{"compound": "Ni solute at the Σ5(310)[001] STGB in fcc Rh", "system": "Rh-site substitution, d = 1.8 Å from the GB plane, GB area per solute 0.91 nm²", "method": "DFT (r2SCAN)", "remark": "this method missed its lab check", "segregation energy relative to a substitutional site in bulk Rh (negative = favorable segregation) [eV]": -0.16}
{"compound": "sulfur at the coincidence-lattice interface of rhodium (111) with the tantalum-terminated (0001) face of WC-type TaN", "system": "one solute atom per 1.00 nm², with TaN strained 1.5% and 1.5% to fit a 16:13 surface-cell match at 13.9° rotation", "method": "RPBE", "remark": "not checked against measurements; an idealized interface, with no sites tried inside the TaN", "min E_seg vs. substitutional solute in bulk Rh (E_seg < 0: segregation favored) [eV]": -0.58}
{"compound": "Mo at the Rh/β-Si₃N₄ coincidence phase boundary, (111) plane of Rh against (0001) plane of β-Si₃N₄", "system": "one solute atom per 1.56 nm², with Si₃N₄ strained 2% and 2% to fit a 25:3 surface-cell match at 30° rotation", "method": "RPBE", "remark": "not checked against measurements; an idealized interface, with no sites tried inside the Si3N4", "min E_seg vs. substitutional solute in bulk Rh (E_seg < 0: segregation favored) [eV]": -0.23}
{"compound": "W at the coincidence interface of Rh(111) with Ti-terminated TiN(111)", "system": "one solute atom per 1.00 nm², matched at 16:13 surface cells, rotated by 13.9°, TiN strained by -0.4% and -0.4%", "method": "RPBE", "remark": "not checked against measurements; an idealized interface, with no sites tried inside the TiN", "min E_seg vs. substitutional solute in bulk Rh (E_seg < 0: segregation favored) [eV]": 0.21}
{"compound": "tantalum at the coincidence-lattice interface of rhodium (111) with the aluminum-terminated (0001) face of α-phase Al₂O₃", "system": "one solute atom per 0.75 nm², with Al₂O₃ strained -2.2% and -2.2% to fit a 3:1 surface-cell match at 30° rotation", "method": "DFT (r2SCAN)", "remark": "not checked against measurements; an idealized interface, with no sites tried inside the Al2O3; the cell's two interfaces act on each other across the thin layer; the host has moments that may be an artifact", "min E_seg vs. substitutional solute in bulk Rh (E_seg < 0: segregation favored) [eV]": -0.36}
{"compound": "Si at the Rh/SiO₂ coincidence phase boundary, (111) plane of Rh against the O-terminated (0001) plane of α-quartz SiO₂", "system": "one solute atom per 0.81 nm², with SiO₂ strained -1.5% and -1.5% to fit a 13:4 surface-cell match at 13.9° rotation", "method": "DFT (PBEsol)", "remark": "not checked against measurements; an idealized interface, with no sites tried inside the SiO2; a lower, rearranged form isn't counted", "min E_seg vs. substitutional solute in bulk Rh (E_seg < 0: segregation favored) [eV]": -1.19}
{"compound": "Cl impurity at a coherent Rh(111)–Ru(0001) interface", "system": "1 solute per 0.75 nm², 1:1 surface unit cell match, twist angle 0°, Ru strain -0.6% and -0.6%", "method": "RPBE", "remark": "not checked against measurements; an idealized interface, with no sites tried inside the Ru", "min E_seg vs. substitutional solute in bulk Rh (E_seg < 0: segregation favored) [eV]": -0.14}
{"compound": "W at the coincidence-lattice interface between Rh(111) and Si-terminated 3C-SiC(111)", "system": "solute on the most open Rh site, one per 0.75 nm², 4:3 cell match, 30° rotation, SiC strain 0.7% and 0.7%", "method": "DFT (r2SCAN)", "remark": "not checked against measurements; an idealized interface, with no sites tried inside the SiC", "segregation energy relative to a substitutional site in bulk Rh (negative = favorable segregation) [eV]": 1.26}